Calculated properties

[HSE06@PBE] alpha-Ga2O3(0001) slab [R-3c], 6.8 Å slab: electron affinity = 3.89 eV [experiment: Ga2O3 (C2/m): electron affinity = 4 eV]
[PET-OMAD-S (machine-learned potential)] GeBiSb3Te7 [P3m1], neutral Sb vacancy (site 1 of 3), 36-atom cell, from the pure elements (remark: doubtful: it includes the strain energy of another functional's geometry): formation energy = 1.26 eV
[r2SCAN+rVV10] 4H-SnS2 [P6_3mc], two-dimensional (2D) nanosheet, 4L: electron affinity = 5.37 eV [experiment: SnS2 (P-3m1): electron affinity = 4.16 eV (single crystal, 300 K, slight surface contamination, possible band bending, XPS and IPES)]
[DFT (PBEsol)] MnFe2Co [Cmmm], (010) surface, 3.9 Å film (remark: doubtful): mean distance to the nearest neighbour = 2.314 Å, distance between the film's outermost nuclei = 2.092 Å, shortest distance between two atoms = 2.140 Å
[DFT (PBEsol)] Ti4Nb3Al9 [P4/mmm], neutral Ti-on-Al antisite defect (next to 8 Al and 4 Ti), simulation box of 32 atoms: density of states within about 0.4 eV of the Fermi level = 0.642 states/eV per atom
[hybrid DFT (HSE06)] HfSiSe(1 0 0) slab [P4/nmm], 7.1 Å slab (remark: doubtful: the step to a band edge, which was taken from another method's bands, may not hold here): electron affinity = 4.56 eV
[DFT (PBEsol)] AgRhO2 [P63/mmc], (10-10) surface, 13.2 Å film: surface energy = 1.15 J/m²
[PBE+D3(BJ)] 3R-ZrCl2, two-dimensional (2D) nanosheet, 5L (remark: doubtful): electron affinity = 3.14 eV